{"compound": "tetragonal Fe5BGe2", "space_group": "I4/mcm, No. 140", "system": "+2% biaxial strain in the (100) plane", "method": "PBEsol", "theoretical band gap [eV]": 0.00}
{"compound": "LuNb2Al4", "space_group": "I4/mmm", "system": "+3% biaxial strain in the (001) plane", "method": "r²SCAN", "V/N [Å³/atom]": 18.8}